[DFT (r2SCAN)] S substituting for Si at the Σ5 (310)[001] symmetric tilt grain boundary in fluorite CoSi2, one solute atom per 0.89 nm² (remark: not checked against measurements): segregation energy from a substitutional site in bulk CoSi2 (negative if bound) (most stable site) = -1.34 eV